Task: estimate the PBE0-D3(BJ) result for gaseous Cr(CO)5(NH3).
Answer: shortest Cr-C bond length (center to ligand) 1.833 Å, maximum centre–ligand Cr–C bond distance 1.884 Å, r(Cr-N) between the central atom and the ligand 2.197 Å, IAO net atomic charge on the central chromium atom 0.35 e and Bader partial charge on the Cr centre 1.18 e

Task: estimate the PBE0-D3(BJ) result for gaseous Cr(C2Me2)(CO)5 (C2Me2: 2-butyne).
Answer: shortest Cr-C bond length (center to ligand) 1.835 Å, maximum centre–ligand Cr–C bond distance 2.447 Å, IAO net atomic charge on the central chromium atom 0.37 e and Bader partial charge on the Cr centre 1.15 e